DFT results

bare W(110), O atom (bonded to H and S) of intact adsorbed MeSO3H, coverage 0.88 per nm² | PBEsol ΔSCF on r²SCAN+rVV10 geometries (remark: its lab check passed, but had no case like this; at best metastable, as a reacted form is lower) | core-level O 1s binding energy (from the Fermi level, calibrated to one measured line) 533.17 eV
hydroxylated (0001) surface of α-Al2O3 with OH coverages of 5.1 nm⁻² (terminal) and 5.1 nm⁻² (bridging), surface O atom (bonded to H and Al, and to Zr of the adsorbate; 0.1 Å below the adsorbate-free surface's top heavy atom) beside the adsorbed product of the step O-H* + ZrCp(NMe2)3 → O-Zr(C5H5)(NMe2)2* + HNMe2, at a coverage of 0.73/nm² | r²SCAN ΔSCF on r²SCAN+rVV10 geometries (remark: its lab check passed, but had no case like this; the product may have lower forms) | core-level O 1s binding energy (from the vacuum level of the adsorbate-free surface, calibrated to one measured line) 538.76 eV | core-level O 1s binding-energy shift (relative to the substrate's own line) 2.24 eV | initial-state part of the O 1s shift (relative to the substrate's own line) 1.89 eV | final-state (screening) part of the O 1s shift (relative to the substrate's own line) 0.35 eV